Computed values

Task: estimate the PBEsol ΔSCF on r2SCAN+rVV10 geometries result for a Xe atom (bonded to Ti of the surface) of reacted XeF2 (split into Xe (on Ti) and 2 × F (on Ti)) on clean C54-TiSi2(001) (surface coverage 0.64 nm⁻²) (remark: its lab check passed, but had no case like this; the thin slab distorts; the surface is metastable, as it has a lower form; other products may be lower).
Answer: core-level Xe 3d5/2 binding energy (from the Fermi level, calibrated to one measured line) 670.97 eV

Q: What does HSE06 ΔSCF on r2SCAN+rVV10 geometries give for a Xe atom (no bond to the surface) of reacted XeF2 (split into Xe (with no bond to the surface), F (on Si) and F (on Ge)) on hydrogen-passivated Si0.5Ge0.5(100)-2×1 surface (one H on each dimer atom) (surface coverage 0.82 nm⁻²) (remark: its lab check passed, but had no case like this; one random arrangement of the alloy; other products may be lower)?
A: The core-level Xe 3d5/2 binding energy (from the vacuum level of the adsorbate-free surface, calibrated to one measured line) is 675.04 eV.

Task: estimate the PBEsol ΔSCF on r2SCAN+rVV10 geometries result for a Xe atom (bonded to Hf of the surface) of reacted XeF2 (split into Xe (on Hf) and 2 × F (on Hf)) on bare m-HfO2(-111) surface (surface coverage 0.76 nm⁻²) (remark: its lab check passed, but had no case like this; other products may be lower).
Answer: core-level Xe 3d5/2 binding energy (from the vacuum level of the adsorbate-free surface, calibrated to one measured line) 675.76 eV

Q: What does r2SCAN ΔSCF on r2SCAN+rVV10 geometries give for a Xe atom (in FXe; bonded to F, and to O of the surface) of reacted XeF2 (split into FXe (on O) and F (on Si)) on dried amorphous SiO2, with strained, exposed Si and 1.4 free OH per nm² (coverage 0.69 per nm²) (remark: its lab check passed, but had no case like this; one small patch, and a learned potential made the glass; the surface is metastable, as it has a lower form; other products may be lower; less sure, as electrons probably drifted into a level that the hole pulls down)?
A: The core-level Xe 3d5/2 binding energy (from the vacuum level of the adsorbate-free surface, calibrated to one measured line) is 678.35 eV.

Q: What does HSE06 ΔSCF on r2SCAN+rVV10 geometries give for a Xe atom (no bond to the surface) of reacted XeF2 (split into Xe (with no bond to the surface), F (on P) and F (on In)) on bare (110) face of InP (surface coverage 0.68 nm⁻²) (remark: its lab check passed, but had no case like this; other products may be lower)?
A: The core-level Xe 3d5/2 binding energy (from the vacuum level of the adsorbate-free surface, calibrated to one measured line) is 675.29 eV.